First-principles data

diamond cubic Si, (Ga(Si)–Ga(Si)) defect complex, charge -1, spin 1/2, about D3d symmetry, nucleus: Si with 4 Si at 2.34 to 2.36 Å, 3.88 Å from the atom with the most spin, mean of 12 alike by PBEsol on HSE06 geometries (remark: the isotropic part lacks core polarization) -> Fermi-contact hyperfine coupling a for silicon-29 0.74 MHz, b(²⁹Si) (A∥ = a + 2b) 0.21 MHz
4H-SiC, (F(C)–Va(Si)) defect complex, 4H polytype, charge 0, spin 1/2, on the hexagonal site of C and the quasi-cubic site of Si, about C1 symmetry, nucleus: Si with 4 C at 1.83 to 1.90 Å, 1.83 Å from the atom with the most spin, the highest in isotropic coupling's size of 3 such by r2SCAN on HSE06 geometries (remark: the isotropic part lacks core polarization) -> Fermi-contact hyperfine coupling a for silicon-29 30.7 MHz, b(²⁹Si) (A∥ = a + 2b) 0.90 MHz
beta-Si3N4 in P63/m, Ge on Si's site next to a vacancy of N, charge 0, spin 1/2, on the N site with 3 Si at a mean 1.73 Å, about Cs symmetry, nucleus: Si with 3 N at 1.72 to 1.74 Å, with the most spin by DFT-HSE06 (remark: the isotropic part lacks core polarization) -> Fermi-contact hyperfine coupling a for silicon-29 -544 MHz, b(²⁹Si) (A∥ = a + 2b) -35.9 MHz
α-quartz SiO₂ in P3₂21, (Ge(Si)–Va(O)) defect complex, charge +1, spin 1/2, about C1 symmetry, nucleus: Si with 4 O at 1.61 to 1.62 Å, 3.2 Å from the atom with the most spin by DD-PBE0 on HSE06 geometries (remark: this charge is never the stable one; the isotropic part lacks core polarization) -> Fermi-contact hyperfine coupling a for silicon-29 -23.4 MHz, b(²⁹Si) (A∥ = a + 2b) -2.17 MHz